Compound, System, Method, Remark, Ea (relative to the adsorbed state) [eV], Apparent barrier referenced to separated reactants [eV], Reverse reaction barrier [eV], Overall kinetic barrier (largest cumulative energy climb between any state and a later one) [eV]
clean Si(111)-2×2 with adatoms, "reaction Si2H6(g) → Si2H5* + H* (dissociative adsorption; Si2H5 goes to the Si rest atom and H to the Si adatom) at an adatom and the nearest rest atom (bare Si and bare Si), 1.54 nm² cell", HSE06-D3(BJ)//r2SCAN+rVV10, r2SCAN+rVV10 missed its lab check on barriers; a lower path may exist, 0.64, 0.07, 2.46, 0.64